DFT results

[HSE06+D3(BJ)] ZrSe2 (space group P6_3/mmc), v_Zr^0 defect (site 2 of 2), supercell of 36 atoms, under selenium-rich conditions (remark: doubtful: it includes the strain energy of another functional's geometry): formation energy = 1.11 eV
[r2SCAN+D4] KThCuS3 (space group Cmcm), neutral Cu vacancy, 36-atom cell, from the pure elements (remark: doubtful: it includes the strain energy of another functional's geometry): formation energy = 1.47 eV
[DFT-r2SCAN] Al2TaNbO8 (space group Cm), neutral O vacancy (site 2 of 8), 36-atom cell, from the pure elements: formation energy = 6.42 eV
[DFT-HSE06] PbCd2Se3 (space group C2/c), v_Cd^0 defect (site 1 of 2), 36-atom cell, chemical potentials of the pure elements (remark: doubtful: it includes the strain energy of another functional's geometry): formation energy = 2.38 eV
[DFT-HSE06] Co6NiSi7 (space group C2/m), v_Co^0 defect (site 1 of 3), 28-atom cell, chemical potentials of the pure elements (remark: doubtful: it includes the strain energy of another functional's geometry): formation energy = 0.69 eV
[DFT-HSE06] ScInAl6N8 (space group P3m1), O_i^0 defect, 48-atom cell, chemical potentials of the pure elements (remark: doubtful: it includes the strain energy of another functional's geometry): formation energy = 0.35 eV
[DFT-PBEsol] MgY3Ni8 (space group Cm), neutral Y vacancy (next to 12 Ni and 4 Y), 36-atom cell, from the pure elements (remark: doubtful: it relaxed to a cell whose proportions differ from the given one's by over 8%): formation energy = 1.54 eV
[DFT-r2SCAN] Y8GeAs4S3 (space group R-3m), v_S^0 defect, 32-atom cell, chemical potentials of the pure elements: formation energy = 5.18 eV
[DFT-HSE06] MgCdZn6O8 (space group P3m1), neutral O vacancy (site 3 of 4), 32-atom cell, from the pure elements (remark: doubtful: it includes the strain energy of another functional's geometry): formation energy = 4.56 eV
[DFT-r2SCAN] WRuNi2 (space group P4/mmm), neutral H interstitial, 32-atom cell, from the pure elements: formation energy = 0.32 eV
[optB88-vdW] Nb2TiC3 (space group C2/m), neutral Nb vacancy (site 3 of 3), 36-atom cell, from the pure elements (remark: doubtful: it includes the strain energy of another functional's geometry): formation energy = 5.36 eV
[DFT-HSE06] Ti3Ga (space group Pm-3n), v_Ga^0 defect, supercell of 32 atoms, under gallium-rich conditions (remark: doubtful: it includes the strain energy of another functional's geometry): formation energy = 4.14 eV